First-principles data

MgLaNi2P2 (magnesium lanthanum nickel phosphide) (P-3m1, no. 164), (11-20) in-plane biaxial strain of -0.5% / r2SCAN meta-GGA / DOS within ~0.2 eV of E_F 0.470 states/eV per atom / strain energy 0.514 meV/atom / mean in-plane stress (negative in compression) -1.048 GPa
L12 MnNi3 (Pm-3m), +1.6% biaxial strain in the (001) plane / DFT-LDA / DOS within ~0.2 eV of E_F 1.339 states/eV per atom / average Fermi velocity 2.098 10⁵ m/s / spin polarization near the Fermi level 16.74 % / max. atomic spin moment m_s 2.938 Bohr magnetons; vs experiment: unstrained MnNi3 (Pm-3m): ordered moment 3.2 μB (for Mn, ordered alloy)
NiSe (nickel selenide) (R-3m, no. 166), at the lattice parameters of NiTe / DFT-LDA / DOS within ~0.2 eV of E_F 0.861 states/eV per atom / average Fermi velocity 3.484 10⁵ m/s
CoNiSi2 (Pmn21) / MS-PBEl / DOS within ~0.2 eV of E_F 0.295 states/eV per atom
TiPdGe (P-62m) / MS1 / DOS within ~0.2 eV of E_F 0.487 states/eV per atom
Pd-Au compound PdAu5 (Cmmm, no. 65), at the lattice parameters of NiAu5 / AM05 / DOS within ~0.2 eV of E_F 0.300 states/eV per atom
Mg-Ta-Cu compound MgTaCu2 (Fm-3m, no. 225) / r2SCAN meta-GGA / DOS within ~0.2 eV of E_F 0.457 states/eV per atom / average Fermi velocity 5.139 10⁵ m/s / G_Hill 64.93 GPa / VRH-averaged elastic modulus E 169.1 GPa / C11 193.1 GPa / C12 117.5 GPa
BaSrPtSi (barium strontium platinum silicide) (R3m, no. 160), at the lattice parameters of BaSrPtGe / r2SCAN meta-GGA / DOS within ~0.2 eV of E_F 0.651 states/eV per atom / average Fermi velocity 3.001 10⁵ m/s / direction-averaged ω_p 2.433 eV / unscreened plasma energy in the basal plane 2.956 eV / orientationally averaged ρλ figure of merit 42.52 10⁻¹⁶ Ω m² / ρ_0λ within the basal plane 29.63 10⁻¹⁶ Ω m²
Ti4NiGaC2 (titanium nickel gallium carbide) (P-6m2, no. 187) / DFT-LDA / DOS within ~0.2 eV of E_F 0.474 states/eV per atom
Fe-Pd-Pt compound FePdPt2 (P4/mmm, no. 123), +0.75% uniaxial strain parallel to [110] / DFT (PBEsol) / DOS within ~0.2 eV of E_F 1.070 states/eV per atom / max. atomic spin moment m_s 3.253 Bohr magnetons / strain energy 0.718 meV/atom / uniaxial stress (+ tensile, − compressive) 2.001 GPa
Au2Cu3AgIn2 (C222) / optB88-vdW (remark: doubtful) / DOS within ~0.2 eV of E_F 0.313 states/eV per atom
AlPtS2 (R-3m) / AM05 / DOS within ~0.2 eV of E_F 0.471 states/eV per atom / average Fermi velocity 4.395 10⁵ m/s
TiVTa2C4 (titanium vanadium tantalum carbide) (P2/m, no. 10) / r2SCAN+D3(BJ)+SOC / DOS within ~0.2 eV of E_F 0.395 states/eV per atom
Ba-Mg-Zn-Ga compound BaMg2ZnGa (I4mm, no. 107) / r2SCAN meta-GGA / DOS within ~0.2 eV of E_F 0.547 states/eV per atom / direction-averaged ω_p 4.339 eV / unscreened plasma energy in the basal plane 3.783 eV / ω_p ∥ c 5.277 eV / orientationally averaged ρλ figure of merit 17.53 10⁻¹⁶ Ω m² / ρ_0λ within the basal plane 19.40 10⁻¹⁶ Ω m²
Pd2CuSn4 (R-3m), +5.4% shear strain between [0001] and [1-100] / rMS-RPBEl / DOS within ~0.2 eV of E_F 0.363 states/eV per atom
Hf2MnN (hafnium manganese nitride) (Cmcm, no. 63) / optB86b-vdW / DOS within ~0.2 eV of E_F 0.591 states/eV per atom / spin polarization near the Fermi level -1.45 % / max. atomic spin moment m_s 3.268 Bohr magnetons
LaPdGa3 (I4mm) / SOGGA / DOS within ~0.2 eV of E_F 0.440 states/eV per atom
ZrNbSi2Sb2 (P4mm) / rev-vdW-DF2 / DOS within ~0.2 eV of E_F 0.298 states/eV per atom
Hg-Cu compound Hg2Cu3 (C2/m, no. 12) / HSE06 hybrid DFT / DOS within ~0.2 eV of E_F 0.243 states/eV per atom
Ba2Au4ZnGaIn2 (C222, no. 21), (001) in-plane biaxial strain of +2% / BEEF-vdW (remark: doubtful) / DOS within ~0.2 eV of E_F 0.562 states/eV per atom
Si3GeSn2 (P3m1, no. 156) / DFT-LDA / DOS within ~0.2 eV of E_F 0.022 states/eV per atom
Ca-Pd-Cd compound Ca2Pd2Cd (Immm, no. 71) / HISS / DOS within ~0.2 eV of E_F 0.340 states/eV per atom
ZrNb2Te6 (zirconium niobium telluride) (P-31m, no. 162), at the lattice parameters of ZrTi2Te6 / HISS / DOS within ~0.2 eV of E_F 0.554 states/eV per atom
Eu2O2Se (P-3m1), -2% uniaxial strain along [11-20] / SCAN+rVV10 / DOS within ~0.2 eV of E_F 0.893 states/eV per atom / spin polarization near the Fermi level 95.28 % / max. atomic spin moment m_s 6.125 Bohr magnetons
Sr-Mg-Ir-Ga compound SrMgIrGa (R3m, no. 160) / r2SCAN meta-GGA / DOS within ~0.2 eV of E_F 0.565 states/eV per atom / direction-averaged ω_p 4.503 eV / unscreened plasma energy in the basal plane 5.366 eV / ω_p ∥ c 1.802 eV / orientationally averaged ρλ figure of merit 16.90 10⁻¹⁶ Ω m² / ρ_0λ within the basal plane 12.43 10⁻¹⁶ Ω m²
Ba-Pd-Ni-Ga compound BaPdNiGa (R3m, no. 160) / DFT (PBEsol) / DOS within ~0.2 eV of E_F 0.518 states/eV per atom / average Fermi velocity 4.306 10⁵ m/s / G_Hill 22.92 GPa / VRH-averaged elastic modulus E 61.07 GPa / C11 119.0 GPa / C12 53.94 GPa
Hf-Nb-Ru-Cu compound HfNbRuCu (Pmmm, no. 47) / r2SCAN+rVV10 / DOS within ~0.2 eV of E_F 0.543 states/eV per atom / average Fermi velocity 4.798 10⁵ m/s
Ni4Au (R-3m), at 8 GPa / HSE06 hybrid DFT (remark: doubtful: the cell isn't fully relaxed) / DOS within ~0.2 eV of E_F 0.445 states/eV per atom / spin polarization near the Fermi level -52.66 % / max. atomic spin moment m_s 1.029 Bohr magnetons
VMoSi3Ge (Cm, no. 8), (100) in-plane biaxial strain of +1.5% / optB88-vdW / DOS within ~0.2 eV of E_F 0.377 states/eV per atom
CuHf2Sb3 (copper hafnium antimonide) (P-4m2, no. 115) / WC / DOS within ~0.2 eV of E_F 0.552 states/eV per atom
Mo-Ir-Cu compound Mo6IrCu (Pm-3, no. 200) / HSE06 hybrid DFT / DOS within ~0.2 eV of E_F 0.859 states/eV per atom
Ta-Ru-Cu compound Ta3Ru4Cu (Pmmm, no. 47), +3% uniaxial strain parallel to [001] / rev-vdW-DF2 / DOS within ~0.2 eV of E_F 0.356 states/eV per atom